Calculated properties

Y6BSe3S2 (C2/m, #12)
functional: r²SCAN
calculated energy gap: 0.00 eV

AgAuS2 (C2/m, #12), (010) slab, film 3.6 angstroms in thickness
functional: r2SCAN+SOC
work function φ: 5.97 eV

LaMo2Si2C (P4/mmm, #123), aluminum substitutional on silicon (Al_Si), site fraction 1/8
functional: LDA
electronic density of states near the Fermi level (within about 0.4 eV): 0.526 states/eV per atom

Ba2CuZnO4 (P4/mmm), neutral O vacancy (5-fold site), 32-atom cell
functional: HSE
electronic density of states near the Fermi level (within about 0.4 eV): 0.079 states/eV per atom

Mg4AgGa5 (P4/mmm, #123), (110) slab, film 8.4 angstroms in thickness
functional: HSE
calculated energy gap: 0.00 eV

Ta2PdSe6 (C2/m, #12)
functional: MS0
electronic density of states near the Fermi level (within about 0.4 eV): 0.147 states/eV per atom

Cd5HgSeTe5 (P3m1, #156), neutral cadmium vacancy (V_Cd) (site 4 of 5), 36 atoms per supercell
functional: HISS
remark: doubtful
total spin moment per cell: 0.500 μ_B
highest spin magnetic moment among all atomic sites: 0.079 μ_B

Ti5Co6Cu (Immm, #71), (001) slab, film 6.0 angstroms in thickness
functional: GGA-PBEsol
γ_surf: 2.42 J/m2

HfZrTi2Si8 (Pm, #6)
functional: r²SCAN
unit cell dimension a: 7.215 Å
b-axis length: 3.608 Å
lattice parameter c: 7.323 Å

Ag5Al6 (C2/m, #12), germanium substitutional on aluminum (Ge_Al) (next to 2 Ag and 10 Al), site fraction 1/18
functional: r2SCAN+SOC
electronic density of states near the Fermi level (within about 0.4 eV): 0.279 states/eV per atom

Sc4HfCu5 (P4/mmm, #123)
functional: GGA-PBEsol
volume: 16.5 Å³/atom

Ag5AuCu10 (Immm, #71)
functional: EAM (force field)
bulk modulus K: 114 GPa

scandium monotelluride (P63/mmc, #194), manganese substitutional on scandium (Mn_Sc), site fraction 1/16
functional: GGA-PBEsol
electronic density of states near the Fermi level (within about 0.4 eV): 0.632 states/eV per atom
spin polarisation in the vicinity of the Fermi level: -4.62 %
total spin moment per cell: 4.471 μ_B
highest spin magnetic moment among all atomic sites: 3.922 μ_B

PtCuAl4 (C2/m, #12), (001) slab, film 7.0 angstroms in thickness
functional: SG4
electronic density of states near the Fermi level (within about 0.2 eV): 0.424 states/eV per atom

Cs2AgCoI4Cl2 (C2/m, #12)
functional: SevenNet-l3i5+D3(BJ) (machine-learned potential)
bulk modulus K: 14 GPa

silver sesquioxide (Fdd2, #43), lead substitutional on silver (Pb_Ag), site fraction 1/12
functional: rMS-RPBEl
remark: doubtful: it includes the strain energy of another functional's geometry
energy of substitution: -1.86 eV

BaPtNiAl5 (Imm2, #44), (100) slab, film 8.2 angstroms in thickness
functional: HSE
calculated energy gap: 0.00 eV

Zn5STe4 (Imm2, #44), (100) slab, film 6.3 angstroms in thickness
functional: LDA
conduction band minimum below the vacuum level: 3.71 eV

Sc2ZrAl5 (I4/mmm, #139)
functional: GGA-PBEsol
remark: doubtful: it relaxed to a cell whose proportions differ from the given one's by over 8%
electronic density of states near the Fermi level (within about 0.4 eV): 0.511 states/eV per atom

Zr3S2Se4, ultrathin sheet
functional: r2SCAN+D3(BJ)-ATM
valence band maximum below the vacuum level: 6.11 eV

Y3Al2 (P4/mbm), neutral Al-on-Y antisite (4-fold site), 30-atom cell, Al-rich
functional: GGA-PBEsol
formation enthalpy: -0.86 eV

chalcopyrite-type silver iron disulfide, neutral antisite sulfur on the silver sublattice (S_Ag), 40-atom cell, chemical potentials of the pure elements
functional: HSE
formation enthalpy: 2.19 eV

MoAl4 (Cm, #8)
functional: HISS
electronic density of states near the Fermi level (within about 0.4 eV): 0.249 states/eV per atom

MgMn2P2O8F2 (P-1, #2)
functional: GGA-PBEsol
calculated width of the largest electronic gap close to E_F: 0.533 eV
calculated HOMO-LUMO gap: 0.533 eV